First-principles data

Cu3O (space group P-31m) was studied in PBEsol, where its resistivity at 300 K equals 26.1 μΩ cm.
Hf2SnS4TeSe (space group Cm, monoclinic) (shear strain of +2.25% between the [100] and [010] directions) was studied in rev-vdW-DF2, where its density of states within about 0.2 eV of the Fermi level equals 0.237 states/eV per atom and its shear stress equals 0.239 GPa.
Ag2TeF6 (space group P-31m, trigonal) was studied in AM05, where its lowest optical phonon at the zone centre (negative if imaginary) equals -87.57 cm⁻¹.
BaMg3Se4 (space group P6_3/mmc, hexagonal) was studied in TASK, where its mean electron mass equals 0.82 electron masses.